| Crystal | Case | Functional | Remark | Result |
|---|---|---|---|---|
| Cu(111) (clean surface) | ordered monolayer of the phosphonic acid C11H26NO3P (R-PO(OH)2 → RPO3H* + ½ H2, R = 11-aminoundecyl), grafting density 5.21 molecules/nm², 2 per simulation cell | optB88-vdW on rev-vdW-DF2 geometries | this kind of calculation missed its lab check; such changes were mostly too negative; noisy by about 0.05 eV | overlayer-induced change in work function ΔW -0.88 eV |
| bare m-HfO$_2$(001) surface | ordered monolayer of the carboxylic acid C9H18O2 (R-COOH → RCOO* + H*, R = octyl, H* on a surface anion), grafting density 3.79 molecules/nm², 1 per simulation cell | rev-vdW-DF2 | this kind of calculation missed its lab check; such changes were mostly too negative; includes a rearrangement of the surface | coating-induced vacuum level shift without band bending -1.94 eV |